- Na<sub>2</sub>EuCO<sub>3</sub>F<sub>3</sub> in Pbca, orthorhombic: hybrid DFT (HSE06) theoretical smallest valence-to-conduction band separation at the same k-point 3.08 eV